Q: What does r2SCAN meta-GGA give for Pt9Cr2V in P4/mmm?
A: The Cr quadrupolar coupling magnitude is 1.10 MHz and the max. NQR freq. (Cr) is 0.552 MHz.

Q: What does r2SCAN meta-GGA give for AgYLa2 in Imm2?
A: The average Bader charge of La is 0.58 e, the average Bader charge of Y is 0.63 e and the average Bader charge of Ag is -1.70 e.

Q: What does r2SCAN meta-GGA give for IrBi6O12 in R-3?
A: The number of 6s electrons per bismuth atom in filled states is 1.7, the occupied Bi 6s band centre relative to the VBM is -8.56 eV, the number of 6p electrons per bismuth atom in filled states is 1.3, the occupied Bi 6p band centre relative to the VBM is -4.02 eV, the number of 5d electrons per iridium atom in filled states is 6.1 and the occupied Ir 5d band centre relative to the VBM is -4.71 eV.

Task: estimate the r2SCAN meta-GGA result for TaGaSe2 in P-6m2.
Answer: DOS at E_F with SOC 0.39 per eV per atom